First-principles data

YScPd (space group Pnma) by HSE (remark: doubtful: it includes the strain energy of another functional's geometry) → formation energy -0.76 eV atom⁻¹
NiAu2Zn2 (space group C2/m), (001) surface plane, thickness t = 10.6 Å by DFT-LDA → mean density of states in a window of roughly ±0.2 eV centred on E_F 0.435 states/eV per atom
Cu3SbTe2Se2 (space group C2) by PET-OMAD-S (machine-learned potential) → K_0 60 GPa
Cs2RuCl6 (space group Fm-3m), (110) surface plane, thickness t = 14.3 Å by AM05 → maximum local spin moment 1.388 Bohr magnetons
Nb2CN (space group P3m1), V_C^{0} center (site 2 of 2), periodic cell with 32 atoms by r²SCAN → mean outward relaxation of the nearest neighbours around the defect 0.077 Å, maximum host-atom displacement 0.111 Å
WPt2Ni (space group I4/mmm), (100) surface plane, thickness t = 9.5 Å by HSE (remark: doubtful: it includes the strain energy of another functional's geometry) → specific surface energy 2.73 J m-2
ZrSnS4 (space group C2/c) by TM (remark: doubtful: it includes the strain energy of another functional's geometry) → formation energy -1.06 eV atom⁻¹
Y2InP (space group R-3m), (11-20) surface, 7.7 Å film by HSE (remark: doubtful: it includes the strain energy of another functional's geometry) → specific surface energy 1.18 J m-2
C15 TaCo2 (space group Fd-3m), La substituting for Ta, 1 in 8 by BLYP (remark: doubtful: it includes the strain energy of another functional's geometry) → substitution energy E_sub 1.88 eV
FeCu8 (space group I4/mmm), (110) surface plane, thickness t = 10.7 Å by EV93 (remark: not the ground state) → mean density of states in a window of roughly ±0.2 eV centred on E_F 0.604 states/eV per atom, spin polarization near the Fermi level -48.35 %, maximum local spin moment 2.824 Bohr magnetons
Sc3Ir2Ga3 (space group P31m), Ir_i^{0} center, periodic cell with 24 atoms by GGA-PBEsol → mean density of states in a window of roughly ±0.4 eV centred on E_F 0.628 states/eV per atom
Sc3PdAl3Si2 (space group P-62m) by HSE (remark: doubtful: it includes the strain energy of another functional's geometry) → formation energy -0.89 eV atom⁻¹
LaPdAgSn2 (space group P4/nmm), V_Pd^{0} center, 30-atom supercell, elemental reference states by HSE (remark: doubtful: it includes the strain energy of another functional's geometry) → energy of formation 1.81 eV
Ti3WZn2 (space group P4/mmm), Au substituting for Zn, 1 in 8 by r2SCAN+rVV10 → mean density of states in a window of roughly ±0.4 eV centred on E_F 0.830 states/eV per atom
Ti2MoAl, (110) film, about 14 Å thick, with Nb for the outermost Ti by r²SCAN → mean density of states in a window of roughly ±0.2 eV centred on E_F 0.721 states/eV per atom
Nb2Pt2S7Br (space group Cm), near configuration by rVV10 → pair association energy (negative favors association) 0.866 eV
Pb2TeO5 (space group P-1) by M06-SX → computed largest gap near E_F 3.370 eV, computed electronic gap between occupied and empty levels 3.370 eV
CaSi3 (space group I4/mmm) by r²SCAN → mean density of states in a window of roughly ±0.4 eV centred on E_F 0.316 states/eV per atom
RbAu2AsS4 (space group I222) by r²SCAN → computed band gap 1.51 eV
ordered Hg0.5Zn0.5Se0.5Te0.5 (space group P3m1) by r²SCAN → formation energy -0.40 eV atom⁻¹
ScTiSi (space group P4/nmm), (001) surface plane, thickness t = 21.5 Å by r2SCAN+rVV10 (remark: doubtful: it includes the strain energy of another functional's geometry) → specific surface energy 1.22 J m-2
Ca3Pd4Al4 (space group I-42m) by SCAN+rVV10 → mean density of states in a window of roughly ±0.4 eV centred on E_F 0.458 states/eV per atom
MnPdPt4 (space group C2/m) by HSE (remark: not the ground state) → mean density of states in a window of roughly ±0.4 eV centred on E_F 0.629 states/eV per atom, spin polarization near the Fermi level -27.56 %, maximum local spin moment 4.400 Bohr magnetons
ZrTeSe4 (space group C2/m), V_Te^{0} center, periodic cell with 36 atoms by HSE06+D3(BJ) (remark: doubtful: the cell, or its vacuum, may be too small for this result) → computed largest gap near E_F 1.104 eV, computed electronic gap between occupied and empty levels 1.104 eV